DFT results

| crystal | space group | case | theory | remark | result |
|---|---|---|---|---|---|
| Y2ScNbO7 | Cm, no. 8 | (010) in-plane biaxial strain of +2.4%, no out-of-plane cell relaxation | PET-OMAD-S (machine-learned potential) | - | strain energy 15.16 meV per atom; mean in-plane stress σ∥ (positive = tensile) 6.186 GPa |
| Ta3NbWMo3 | Cmm2, no. 35 | (001)-plane biaxial strain: +0.5% | PET-OMAD-S (machine-learned potential) | - | strain energy 0.583 meV per atom; mean in-plane stress σ∥ (positive = tensile) 1.180 GPa |
| ReMn5Pt2 | P4/mmm | +3% biaxial strain in the (001) plane, other dimensions held | SevenNet-l3i5 (machine-learned potential) | doubtful: it relaxed to a cell whose proportions differ from the given one's by over 8% | strain energy 18.63 meV per atom; mean in-plane stress σ∥ (positive = tensile) 7.495 GPa |
| orthorhombic tridymite (SiO2) | C2221, no. 20 | (001)-plane biaxial strain: +1% | PET-MAD-S 1.6 (machine-learned potential) | - | strain energy 0.490 meV per atom; mean in-plane stress σ∥ (positive = tensile) 0.548 GPa |
| Ca3Ag3SbPAs | P-6, no. 174 | (0001)-plane biaxial strain: -1% | PBEsol | - | strain energy 1.684 meV per atom; mean in-plane stress σ∥ (positive = tensile) -1.239 GPa |
| MnVO4 | P21/c | +2.4% biaxial strain in the (010) plane, other dimensions held | MACE-MPA-0 (machine-learned potential) | - | strain energy 13.95 meV per atom; mean in-plane stress σ∥ (positive = tensile) 8.440 GPa |
| In2Al4NP5 | Cm, no. 8 | uniaxial [100] strain of -0.75% | PBEsol | - | strain energy 0.399 meV per atom; uniaxial stress (tension positive) -0.844 GPa |
| Ga3AlP3Sb | P3m1 | -1.5% biaxial strain in the (10-10) plane | GFN1-xTB (tight binding) | - | strain energy 4.194 meV per atom; mean in-plane stress σ∥ (positive = tensile) -2.001 GPa |
| In2GaAlN4 | Pm, no. 6 | (010) in-plane biaxial strain of +3%, no out-of-plane cell relaxation | PBE | - | strain energy 25.66 meV per atom; mean in-plane stress σ∥ (positive = tensile) 9.583 GPa |
| MgZnSnO4 | Imma | +2.4% biaxial strain in the (001) plane | SevenNet-l3i5 (machine-learned potential) | - | strain energy 5.541 meV per atom; mean in-plane stress σ∥ (positive = tensile) 3.006 GPa |
| HfTiO4 | Pmn21, no. 31 | uniaxial [010] strain of -3% | PBEsol | - | strain energy 2.514 meV per atom; uniaxial stress (tension positive) -0.893 GPa |
| ZrTi3O8 | Immm, no. 71 | (001)-plane biaxial strain: -1% | PET-OMat-S (machine-learned potential) | - | strain energy 4.126 meV per atom; mean in-plane stress σ∥ (positive = tensile) -5.988 GPa |
| Ag3Cu3Sn2 | Pm, no. 6 | (001)-plane biaxial strain: +3% | revPBE | doubtful | strain energy 12.65 meV per atom |
| CaH2O2 | - | two-dimensional crystal, ε_biax = +1.5% in plane | revPBE+D3(BJ) | - | strain energy 1.641 meV per atom; mean normal membrane stress (tension positive) 0.840 N/m |
| Ni6AuHg | P-6m2, no. 187 | (11-20)-plane biaxial strain: +0.75% | PET-OMat-S (machine-learned potential) | - | strain energy 0.943 meV per atom; mean in-plane stress σ∥ (positive = tensile) 1.626 GPa |
| CdHgSeTe | Pmm2, no. 25 | under +3.6% shear between [001] and [010] | LDA | - | strain energy 2.507 meV per atom; shearing stress (τ) 0.736 GPa |
| CdSiN2 | R3m, no. 160 | (0001)-plane biaxial strain: +0.5% | PBEsol | - | strain energy 0.452 meV per atom; mean in-plane stress σ∥ (positive = tensile) 1.318 GPa |
| Li8PbO6 | R-3 | -2% biaxial strain in the (11-20) plane | PBEsol | - | strain energy 4.463 meV per atom; mean in-plane stress σ∥ (positive = tensile) -3.507 GPa |
| CuPt-ordered InGaAs2 | R3m, no. 160 | (0001)-plane biaxial strain: +4.5% | PBE+D3(BJ) | - | strain energy 37.24 meV per atom; mean in-plane stress σ∥ (positive = tensile) 4.802 GPa |
| WTiMoS6 | - | sheet, -0.5% uniaxial strain in its plane, at right angles to a shortest lattice vector | GFN1-xTB (tight binding) | - | strain energy 0.093 meV per atom; uniaxial stress (tension positive) -0.370 N/m |
| ScPb2NbO6 | Pmm2 | -4.5% biaxial strain in the (010) plane | SevenNet-l3i5 (machine-learned potential) | - | strain energy 39.59 meV per atom; mean in-plane stress σ∥ (positive = tensile) -10.86 GPa |
| La2TiFeO6 | R-3, no. 148 | (0001)-plane biaxial strain: +1% | SevenNet-l3i5 (machine-learned potential) | - | strain energy 1.956 meV per atom; mean in-plane stress σ∥ (positive = tensile) 2.472 GPa |
| Cd3Hg2S3Se2 | R3m | -1.5% biaxial strain in the (0001) plane, other dimensions held | Stillinger-Weber (force field) | - | strain energy 5.262 meV per atom; mean in-plane stress σ∥ (positive = tensile) -2.216 GPa |
| HfSTe | - | two-dimensional crystal, ε_biax = +1.5% in plane | PBE | - | strain energy 5.326 meV per atom; mean normal membrane stress (tension positive) 1.434 N/m |
| Sc3CoBC3 | Cm, no. 8 | uniaxial [100] strain of -0.75% | PET-OMat-S (machine-learned potential) | - | strain energy 0.562 meV per atom; uniaxial stress (tension positive) -2.023 GPa |
| MgSO | R3m | -0.8% biaxial strain in the (0001) plane | PBEsol | - | strain energy 1.007 meV per atom; mean in-plane stress σ∥ (positive = tensile) -1.212 GPa |
| HfTi2N3 | C2/m, no. 12 | (001) in-plane biaxial strain of +3%, no out-of-plane cell relaxation | PET-OMat-S (machine-learned potential) | - | strain energy 31.79 meV per atom; mean in-plane stress σ∥ (positive = tensile) 15.26 GPa |
| MgZnO2 | Cmmm | +1.6% biaxial strain in the (001) plane | rigid-ion Morse (force field) | - | strain energy 2.038 meV per atom; mean in-plane stress σ∥ (positive = tensile) 1.728 GPa |
| HfTi3Si4 | Pm, no. 6 | uniaxial [100] strain of -4.5% | PET-OMat-S (machine-learned potential) | - | strain energy 28.56 meV per atom; uniaxial stress (tension positive) -13.15 GPa |
| B6N5P | Cm | +2% biaxial strain in the (010) plane, other dimensions held | GFN1-xTB (tight binding) | - | strain energy 13.98 meV per atom; mean in-plane stress σ∥ (positive = tensile) 15.57 GPa |
| gamma-brass (Cu5Zn8) | - | (001) in-plane biaxial strain of +1%, no out-of-plane cell relaxation | PET-OMat-S (machine-learned potential) | - | strain energy 1.832 meV per atom; mean in-plane stress σ∥ (positive = tensile) 2.182 GPa |
| W3MoSe4Te4 | Pm, no. 6 | uniaxial [100] strain of -1.2% | rev-vdW-DF2 | - | strain energy 1.571 meV per atom; uniaxial stress (tension positive) -1.767 GPa |